First-principles data

monoclinic W₂Mo₃S₉Se (Cm, No. 8), free-standing 2D crystal, 1 layer | HISS+SOC | calculated lowest direct bandgap: 2.005 eV | directional harmonic mean hole mass ⟨1/m_h*⟩⁻¹: 0.356 m₀
Cr₃N₂, (0001) surface slab, about 7 Å thick, with P for the outermost N | r2SCAN meta-GGA | mean density of states in a window of roughly ±0.2 eV centred on E_F: 1.096 states/eV per atom